DFT results

ordered Mg0.5Zn0.5Y (space group P4/mmm) by vdW-DF2 -> θD from the mean sound velocity 251.0 K
AgZn2GaTe4 (space group I-42m) by SG4 -> θD from the mean sound velocity 200.4 K
CsRb3I8 (space group Cm) by r2SCAN -> θD from the mean sound velocity 74.36 K
La2MgZnN (space group P4/mmm) by HSE06 -> θD from the mean sound velocity 330.9 K
HfTiMoZn (space group F-43m) by PBEsol -> θD from the mean sound velocity 260.2 K
Na2CdGeS4 (space group I-42m) by PBEsol -> θD from the mean sound velocity 234.8 K
NaInW2O8 (sodium indium tungstate) (space group P-3m1) by PBEsol -> θD from the mean sound velocity 213.5 K
Ta3GeC (space group Cmcm) by PBEsol -> θD from the mean sound velocity 393.7 K
LiBSiS4 (space group I-4) by PBEsol -> θD from the mean sound velocity 418.7 K
Nb3V (space group Cmcm) by PBEsol -> θD from the mean sound velocity 228.0 K [experimental value: Nb0.75V0.25 (alloy, Im-3m): Debye temperature = 278 K (calorimetric)]
Y5Pb2O12 (space group C2/m) by PBEsol -> θD from the mean sound velocity 387.2 K
PbZn3S4 (space group I-42m) by PBEsol -> θD from the mean sound velocity 139.1 K
SrScAgTe3 (space group Cmcm) by PBEsol -> θD from the mean sound velocity 198.0 K
TlK2InCl4 (space group P2/m) by LDA -> θD from the mean sound velocity 172.3 K
Ba2Ni3Ga (space group Pmm2) by HSE06 -> θD from the mean sound velocity 223.5 K
Ti2ZnSi (space group P4/mmm) by HSE06 -> θD from the mean sound velocity 412.5 K
RbMgSb (space group P4/nmm) by PBEsol -> θD from the mean sound velocity 195.0 K
Ga4BSb5 (space group Imm2) by PBEsol -> θD from the mean sound velocity 280.1 K
ordered Mn2In0.5Al0.5 (space group Cmmm) by PBEsol -> θD from the mean sound velocity 513.8 K
TiW (space group P4/nmm) by r2SCAN -> θD from the mean sound velocity 318.5 K
KLiHgTe2 (space group I-4m2) by PBEsol -> θD from the mean sound velocity 130.6 K
GeSiN2O (space group Cc) by PBEsol -> θD from the mean sound velocity 628.4 K
Cd3Zn2STe4 (space group R3m) by PBEsol -> θD from the mean sound velocity 190.7 K
Ca2Pt3Au3Al4 (space group Cmmm) by PET-OMAD-S (machine-learned potential) -> θD from the mean sound velocity 286.4 K
Ti2VMoC4 (space group P2/m) by PBEsol -> θD from the mean sound velocity 914.1 K
InGeSb2 (space group R-3m) by PBEsol -> θD from the mean sound velocity 202.7 K
RuAs4 (space group P-1) by SevenNet-l3i5 (machine-learned potential) -> θD from the mean sound velocity 272.6 K
cotunnite (lead chloride), under 2 GPa by PBEsol -> θD from the mean sound velocity 170.6 K [experimental value: PbCl2 (orthorhombic, Pnma) at ambient pressure: Debye temperature = 148.7 K (298 K, from elastic constants, from Hill average velocities, Brillouin scattering elastic constants)]
Hf2O (space group P-3m1) by r2SCAN -> θD from the mean sound velocity 387.6 K
GaAl2As2Sb (space group Pm) by MACE-MPA-0 (machine-learned potential) -> θD from the mean sound velocity 297.3 K
HfRu2TiO8 (space group Cmm2) by PBEsol -> θD from the mean sound velocity 561.0 K
CuAl2Se3Br (space group Cm) by PBEsol -> θD from the mean sound velocity 245.0 K